We ran r2SCAN on a Zn atom (bonded to 4 O; 3.26 Å from the defect) at an O vacancy holding two H (charge +2; as one H on metal and a hydroxyl; the missing O was bonded to 3 In and 1 Ga; nearest metals Ga at 1.9 Å, In at 2.3 Å, In at 2.4 Å, In at 2.6 Å and In at 3.5 Å) in a-InGaZnO4 at a low density of 5.53 g/cm³ (remark: such values missed their lab check; a learned potential made the glass; includes a lasting rearrangement of the glass) and found that its quadrupole coupling C_Q of ⁶⁷Zn is -23.4 MHz and its field-gradient asymmetry η is 0.81.